Simulation summary

PW91 gives ZnNi4Zr (F-43m) (+1.6% [001] uniaxial strain) a density of states within about 0.2 eV of the Fermi level of 0.614 states/eV per atom. PBEsol predicts that CuPF4 (Cmmm) (at 12 GPa) has a density of states within about 0.2 eV of the Fermi level of 0.427 states/eV per atom, a spin polarisation near the Fermi level of -66.81 % and a largest spin moment on one atom of 0.206 μB. PBEsol predicts that NiCoPt2Si4 (Pm) has a density of states within about 0.2 eV of the Fermi level of 0.283 states/eV per atom. LDA predicts that Pt3Gd (Pm-3m) (in the unit cell of GdIr3) has a density of states within about 0.2 eV of the Fermi level of 0.620 states/eV per atom, a mean Fermi velocity of 4.385 10⁵ m/s, a spin polarisation near the Fermi level of -2.36 % and a largest spin moment on one atom of 6.971 μB. vdW-DF gives ReMoSe4 (P-6m2) a density of states within about 0.2 eV of the Fermi level of 0.567 states/eV per atom, a spin polarisation near the Fermi level of 18.57 % and a largest spin moment on one atom of 0.420 μB. PBE predicts that Co3VN (Pm-3m) (remark: doubtful) has a density of states within about 0.2 eV of the Fermi level of 1.078 states/eV per atom and a spin polarisation near the Fermi level of 35.99 %. optB88-vdW predicts that MgReSbBi (I4/mmm) has a density of states within about 0.2 eV of the Fermi level of 0.792 states/eV per atom. WC predicts that Co3Si2 (P-6m2) (in the unit cell of Ru3Si2) has a density of states within about 0.2 eV of the Fermi level of 1.313 states/eV per atom, a spin polarisation near the Fermi level of -60.72 % and a largest spin moment on one atom of 1.313 μB. PBEsol predicts that NbCrZrN3 (Imm2) has a density of states within about 0.2 eV of the Fermi level of 0.455 states/eV per atom, a spin polarisation near the Fermi level of 6.46 % and a largest spin moment on one atom of 2.283 μB. PBE gives TaBiC2 (P63mc) (remark: doubtful) a density of states within about 0.2 eV of the Fermi level of 0.208 states/eV per atom. PBE gives GaTi3 (Fm-3m) a density of states within about 0.2 eV of the Fermi level of 1.129 states/eV per atom, a mean Fermi velocity of 2.190 10⁵ m/s and a spin polarisation near the Fermi level of -8.96 %. revPBE predicts that PbSi2CGe2 (P3m1) has a density of states within about 0.2 eV of the Fermi level of 0.072 states/eV per atom. PBEsol gives Ti3BaO6 (P4/mmm) a density of states within about 0.2 eV of the Fermi level of 0.425 states/eV per atom and a spin polarisation near the Fermi level of 61.62 %. PBE gives NiCuAl2 (P4/mmm) a density of states within about 0.2 eV of the Fermi level of 0.235 states/eV per atom and a mean Fermi velocity of 8.853 10⁵ m/s. RPBE gives BaAl2PbO6 (P4/mmm) a density of states within about 0.2 eV of the Fermi level of 0.502 states/eV per atom. LAK predicts that WTaS2Se2 (P-6m2) has a density of states within about 0.2 eV of the Fermi level of 0.405 states/eV per atom. r²SCAN+rVV10 gives RuIr (P3m1) a density of states within about 0.2 eV of the Fermi level of 0.831 states/eV per atom. PBE gives B2 RuTi (Pm-3m) a density of states within about 0.2 eV of the Fermi level of 0.270 states/eV per atom and a mean Fermi velocity of 6.313 10⁵ m/s. SCAN gives NiPdSi (F-43m) a density of states within about 0.2 eV of the Fermi level of 0.630 states/eV per atom and a mean Fermi velocity of 4.800 10⁵ m/s. r2SCAN gives Sn4C3Ge (P3m1) a density of states within about 0.2 eV of the Fermi level of 0.176 states/eV per atom. PBEsol predicts that Mo2ReTaP4 (Pmm2) (ε_biax = +2% in the (001) plane, all other strains zero) has a density of states within about 0.2 eV of the Fermi level of 0.427 states/eV per atom. PBEsol gives InBAsSb (Pmm2) (at 4.5 GPa) a density of states within about 0.2 eV of the Fermi level of 0.327 states/eV per atom and a mean Fermi velocity of 7.667 10⁵ m/s. PBE predicts that MoNbHf2N4 (P-6m2) ((0001) biaxial strain, ε = +1%) has a density of states within about 0.2 eV of the Fermi level of 0.450 states/eV per atom, an energy relative to the unstrained cell of 4.058 meV/atom and a mean in-plane stress, positive in tension of 5.538 GPa. r2SCAN gives InLaLi2 (Fm-3m) a density of states within about 0.2 eV of the Fermi level of 0.247 states/eV per atom and a mean Fermi velocity of 3.932 10⁵ m/s. PBE+D3(BJ) gives SbGaSe2Te (Cm) a density of states within about 0.2 eV of the Fermi level of 0.324 states/eV per atom. LAK predicts that SnGe3 (R3m) has a density of states within about 0.2 eV of the Fermi level of 0.030 states/eV per atom. LAK gives NbBiAs2Cl2 (P-6m2) a density of states within about 0.2 eV of the Fermi level of 0.513 states/eV per atom. SCAN gives Nb2TaHfN4 (P2/m) (at 2.5 GPa) a density of states within about 0.2 eV of the Fermi level of 0.368 states/eV per atom. revTPSS gives W4N3 (I4/mmm) a density of states within about 0.2 eV of the Fermi level of 0.717 states/eV per atom. PBEsol gives Ni (nickel) (Fm-3m) a density of states within about 0.2 eV of the Fermi level of 1.618 states/eV per atom, a mean Fermi velocity of 2.964 10⁵ m/s, a spin polarisation near the Fermi level of -79.58 %, a shear modulus (Hill average) of 111.6 GPa, a Young's modulus (Hill average) of 288.6 GPa and an elastic constant C11 of 325.2 GPa. Experiment gives it a shear modulus of 80 GPa, a Young's modulus of 214 GPa (fcc) and a C11 of 244 GPa (single crystal, 298 K). PBE+D3(BJ) predicts that GaAlNP (Pmm2) (remark: doubtful) has a density of states within about 0.2 eV of the Fermi level of 0.034 states/eV per atom. r2SCAN gives Si4GeSn3 (R3m) ((0001) biaxial strain, ε = +1.6%) a density of states within about 0.2 eV of the Fermi level of 0.131 states/eV per atom.